Simulation summary

formula & symmetry & system & functional & remark & result \\
\hline
BaCa3Li6N8P2 & P21/c, no. 14 & - & r2SCAN & - & volume per atom 12.7 Å^3/atom \\
Cs2Hg3C22 & P-1 & - & r2SCAN & - & calculated density 4.92 g cm⁻³; decomposition energy ΔEd (compound minus competing phases) 24 meV per atom; cohesive energy (E_coh) 6.35 eV atom⁻¹; DOS(EF) 0.19 per eV per atom \\
OsRe4Ta4Ti (11-20) surface & R-3m, no. 166 & - & r2SCAN & - & workfunction 4.82 eV \\
GaNaTe2 (101) surface & I-42d, no. 122 & against: water & band alignment in G0W0 (on r2SCAN's bands) & from the mean of two faces 0.3 eV apart & G0W0 ionization potential 6.19 eV; G0W0 electron affinity 3.42 eV; CBM energy above the H⁺/H₂ redox level at pH 7 (G₀W₀) 0.60 eV; O₂/H₂O redox energy at pH 7 relative to the G0W0 quasiparticle VBM 0.93 eV; lesser of the water reduction and oxidation margins at pH 7 from G_0W_0 band edges of the most stable face 0.60 eV \\
Ti3Ru2Pd2 & I4/mmm & - & r2SCAN & - & rigidity modulus 81 GPa; Young's modulus 215 GPa \\
TlBe31AsTe31 & P1 & - & r2SCAN & - & volume per atom 22.9 Å^3/atom \\
zinc metagermanate (ZnGeO3) & C2/m, no. 12 & - & r2SCAN & - & calculated density 5.94 g cm⁻³; cohesive energy (E_coh) 4.52 eV atom⁻¹ \\
Ag15CuTa15NbO48 & P1 & (011) surface & r2SCAN & may be polar & specific surface energy 1.11 J/m² \\